With r2SCAN+rVV10, we obtain for C7H5AlCl2O2 (space group P-1, No. 2) an average electron effective mass of 6.80 m0.
Calculations on MnP2O6 (space group C2/c) with r2SCAN+U yield an average electron effective mass of 0.52 m0.
With r2SCAN+U, we obtain for K1 O4 Ra1 U1 (space group I4mm, No. 107) an average electron effective mass of 2.80 m0.
With r2SCAN+rVV10, we obtain for Cs2 K1 Sb2 Sc1 (space group Ibam, No. 72) an average electron effective mass of 4.20 m0.
With r2SCAN+rVV10, we obtain for C2H5Cl3O (space group Pca2_1, No. 29) an average electron effective mass of 16.00 m0.
Calculations on C3H3CuN2 (space group P21/c) with r2SCAN+rVV10 yield an average electron effective mass of 1.30 m0.
Calculations on Na2LaBiTe4 (space group P2/m) with r2SCAN+rVV10 yield an average electron effective mass of 0.27 m0.
With DFT (r2SCAN), we obtain for Bi2MgTiO6 (space group P1) an average electron effective mass of 0.39 m0.